Simulation summary

Mg2Pd8Zn (Cmmm) by PBEsol+DMFT → max. long-lived d moment (PM state) 0.047 Bohr magnetons, largest instantaneous d-shell magnetic moment 0.521 Bohr magnetons
cubic Ni₃In (Pm3̄m) by PBEsol+DMFT → max. long-lived d moment (PM state) 0.196 Bohr magnetons, largest instantaneous d-shell magnetic moment 1.000 Bohr magnetons
rhombohedral Rh₃Co₄ (R3̄m) by PBEsol+DMFT → max. long-lived d moment (PM state) 0.916 Bohr magnetons, largest instantaneous d-shell magnetic moment 1.702 Bohr magnetons, quasiparticle mass renormalization 2.158
triclinic NbSe₂Cl₂ (P1̄), ultrathin sheet, thickness 1 layer by PBEsol+DMFT → max. long-lived d moment (PM state) 0.000 Bohr magnetons, largest instantaneous d-shell magnetic moment 1.579 Bohr magnetons
monoclinic ordered VSnS₂.₅Se₁.₅ (Pm), As atom occupying a Se lattice site (As_Se) (site 2 of 3), substituted fraction x = 1/6 by PBEsol+DMFT → max. long-lived d moment (PM state) 1.399 Bohr magnetons, largest instantaneous d-shell magnetic moment 2.160 Bohr magnetons
AlB2-type CrB2 (P6/mmm) by PBEsol+DMFT → max. long-lived d moment (PM state) 1.055 Bohr magnetons, largest instantaneous d-shell magnetic moment 2.146 Bohr magnetons
tetragonal V₂Pt₉Au (P4/mmm), neutral missing Pt atom (Va_Pt) (site 3 of 4), simulation box of 24 atoms by PBEsol+DMFT → max. long-lived d moment (PM state) 0.687 Bohr magnetons, largest instantaneous d-shell magnetic moment 1.960 Bohr magnetons
hexagonal Y₂Cu₂Te (P6̄m2), Mn atom occupying a Cu lattice site (Mn_Cu) (site 2 of 2), 5.56% Mn-doped by PBEsol+DMFT → max. long-lived d moment (PM state) 3.031 Bohr magnetons, largest instantaneous d-shell magnetic moment 3.280 Bohr magnetons
triclinic CuZn₂P₂O₈ (P1̄), (001)-oriented surface, film 6.1 angstroms in thickness by PBEsol+DMFT → max. long-lived d moment (PM state) 0.869 Bohr magnetons, largest instantaneous d-shell magnetic moment 0.942 Bohr magnetons
cubic LiMoOsAl (F4̄3m), Cd atom occupying an Al lattice site (Cd_Al), substituted fraction x = 1/8 by PBEsol+DMFT → max. long-lived d moment (PM state) 0.069 Bohr magnetons, largest instantaneous d-shell magnetic moment 1.751 Bohr magnetons
trirutile nickel tantalate, Sn atom occupying a Ni lattice site (Sn_Ni), substituted fraction x = 1/4 by PBEsol+DMFT → max. long-lived d moment (PM state) 1.881 Bohr magnetons, largest instantaneous d-shell magnetic moment 1.922 Bohr magnetons
LaCoBC (P4/nmm), (001) surface, 7.7 Å film by PBEsol+DMFT → max. long-lived d moment (PM state) 0.509 Bohr magnetons, largest instantaneous d-shell magnetic moment 1.458 Bohr magnetons, quasiparticle mass renormalization 1.664
cubic Cr₄SnS₈ (F4̄3m), (110)-oriented surface, film 10.6 angstroms in thickness by PBEsol+DMFT → max. long-lived d moment (PM state) 3.246 Bohr magnetons, largest instantaneous d-shell magnetic moment 3.474 Bohr magnetons
rhombohedral NiAgCu₂ (R3̄m), (112̄0)-oriented surface, film 5.2 angstroms in thickness by PBEsol+DMFT → max. long-lived d moment (PM state) 0.531 Bohr magnetons, largest instantaneous d-shell magnetic moment 1.001 Bohr magnetons, quasiparticle mass renormalization 2.200
AlB2-type vanadium diboride, Lu atom occupying a vanadium lattice site (Lu_V), substituted fraction x = 1/8 by PBEsol+DMFT → max. long-lived d moment (PM state) 0.167 Bohr magnetons, largest instantaneous d-shell magnetic moment 1.771 Bohr magnetons
tetragonal TiNi₈ (I4/mmm), (100)-oriented surface, film 3.7 angstroms in thickness by PBEsol+DMFT → max. long-lived d moment (PM state) 0.529 Bohr magnetons, largest instantaneous d-shell magnetic moment 1.625 Bohr magnetons, quasiparticle mass renormalization 2.567